Calculated properties

crystal & space group & system & theory & remark & isotropic hyperfine interaction with the oxygen-17 nucleus [MHz] & ¹⁷O anisotropic HFCC A$_{aniso}$ (A∥ = A$_{iso}$ + 2A_aniso) [MHz] \\
\hline
monoclinic hafnium dioxide & P2$_{1}$/c & magnesium atom occupying a hafnium lattice site neighboring a nitrogen atom occupying an oxygen lattice site, charge 0, spin 1/2, on the O site with 3 Hf at a mean 2.08 Å, about C1 symmetry, nucleus: O with 3 Hf at 2.03 to 2.12 Å, 2.63 Å from the atom with the most spin & r2SCAN on HSE06 geometries & in a test radical the isotropic part was over 25% off the all-electron value & -16.5 & -7.14 \\